DFT results

Compound & Space group & System & Method & Remark & Result & experiment \\
\hline
K$_{2}$S$_{5}$ & C2/m & - & PBEsol & - & hole mass (harmonic mean over directions) 0.560 m_e; shear modulus (Hill average) 12.39 GPa; Young's modulus (Hill average) 31.20 GPa; Poisson's ratio (Hill average) 0.259; longitudinal speed of sound in a polycrystal 4.028 km/s & - \\
InSe & - & sheet & PBEsol+D3(BJ) & - & hole mass (harmonic mean over directions) 3.618 m_e & - \\
CdMgS2 & I-42d & on the lattice of PbMgS2 & WC & - & hole mass (harmonic mean over directions) 0.469 m_e & - \\
ordered GeSe$_{0.25}$Te$_{0.75}$ & Pm & +1.6% strain along [100], no Poisson relaxation & r²SCAN & - & hole mass (harmonic mean over directions) 0.154 m_e & - \\
Zn$_{2}$LaBiO$_{6}$ & R-3 & +3.6% shear deformation between [11-20] and [1-100] & r²SCAN & doubtful & hole mass (harmonic mean over directions) 1.558 m_e & - \\
O1-NiO$_{2}$ & P-3m1 & [1-100] axis strained uniaxially by +1.6% & LDA & doubtful: it relaxed to a cell whose proportions differ from the given one's by over 8% & hole mass (harmonic mean over directions) 3.148 m_e; energy relative to the unstrained cell 2.400 meV/atom; uniaxial stress, positive in tension 5.398 GPa & - \\
In$_{2}$Al$_{5}$P$_{4}$As$_{3}$ & R3m & - & r²SCAN & - & hole mass (harmonic mean over directions) 0.324 m_e & - \\
C$_{4}$H$_{7}$BrINS$_{2}$ & Cc & - & r2SCAN+D3(BJ) & - & hole mass (harmonic mean over directions) 2.232 m_e & - \\
AlGaTeSSe & Pc & +2.25% shear deformation between [100] and [010] & PBEsol & - & hole mass (harmonic mean over directions) 0.482 m_e; energy relative to the unstrained cell 1.023 meV/atom; shear stress 0.521 GPa & - \\
Cs2CaSnO4 & P2/m & - & r²SCAN & - & hole mass (harmonic mean over directions) 1.261 m_e & - \\
ZnO & - & +2.25% shear deformation between [11-20] and [1-100] & LDA & - & hole mass (harmonic mean over directions) 0.461 m_e; energy relative to the unstrained cell 0.743 meV/atom; shear stress 0.931 GPa & unstrained ZnO (wurtzite, P63mc): hole mass = 0.59 m_e \\
BaLi$_{2}$GeSSe$_{3}$ & P1 & - & BEEF-vdW & - & hole mass (harmonic mean over directions) 0.862 m_e & - \\